{"compound": "Co3Ni(111) surface", "space_group": "#221", "system": "8.0 Å thick", "method": "PBEsol", "electron work function [eV]": 5.22}
{"compound": "PtSiSm", "space_group": "#109", "method": "PBEsol+SOC", "net magnetization [μB/atom]": 1.87}
{"compound": "CrTa3", "space_group": "#123", "system": "neutral tantalum on the chromium site (Ta_Cr), 32-atom supercell", "method": "HSE06", "density of states within about 0.4 eV of the Fermi energy [states/eV per atom]": 0.950}
{"compound": "YIrAsO", "space_group": "P4/nmm", "system": "Sn substituting for Ir, 1 in 8", "method": "r2SCAN", "remark": "doubtful: the result may have an error that comes from the set-up or the analysis", "average bond length at the dopant site (4 nearest neighbors) [angstrom]": 2.786}
{"compound": "Sc2PdAg", "space_group": "P4/mmm", "method": "r2SCAN", "cell parameter a [angstrom]": 3.351, "unit-cell parameter c [angstrom]": 6.733}
{"compound": "LaMn2BSi2", "space_group": "P4/mmm", "system": "Sn substituting for Si, 1 in 8", "method": "LDA", "remark": "doubtful: it includes the strain energy of another functional's geometry", "substitution energy E_sub [eV]": 1.12}
{"compound": "InGaAl2N4", "space_group": "I-42m", "system": "neutral Ga vacancy, 32-atom cell", "method": "r2SCAN", "average outward movement of the atoms coordinating the defect site [angstrom]": 0.203, "largest atomic shift in the host crystal [angstrom]": 0.204}
{"compound": "GeNi3Se4(100) surface", "space_group": "#121", "system": "13.4 Å thick", "method": "SG4", "remark": "doubtful: it includes the strain energy of another functional's geometry", "surface energy σ [J/m2]": 0.53}
{"compound": "Pd9Y2Zr", "space_group": "#123", "system": "neutral yttrium self-interstitial (Y_i), 24-atom supercell", "method": "PBEsol", "density of states within about 0.4 eV of the Fermi energy [states/eV per atom]": 0.189}
{"compound": "AgBaFS(100) surface", "space_group": "#129", "system": "8.4 Å thick", "method": "HSE06", "E_vac − E_VBM [eV]": 4.49}
{"compound": "Mg6SSe2Te3", "space_group": "#157", "method": "r2SCAN", "CBM effective mass [m₀]": 0.24}
{"compound": "MnS6Ta2", "space_group": "#12", "method": "r2SCAN+D3(BJ)", "ΔEf [eV per atom]": -1.09}
{"compound": "LaP2Sb(010) surface", "space_group": "#8", "system": "15.9 Å thick", "method": "PBEsol", "electron work function [eV]": 4.26}
{"compound": "francium astatide", "space_group": "#221", "method": "LAK", "hole conductivity effective mass (directional harmonic mean) [m₀]": 0.908}
{"compound": "BiO3Sr", "space_group": "#146", "method": "PBEsol", "ΔEf [eV per atom]": -1.91}
{"compound": "ScVSb", "system": "(001) film, about 13 Å thick (on the ordered crystal's own axes), with Hf for the outermost Sc", "method": "PBEsol", "electron work function [eV]": 4.24}